Calculated properties

Formula	Symmetry	Functional	Volume [Å^3/atom]
Sn4S5TeSe2	Cm	DFT-PBE	26.7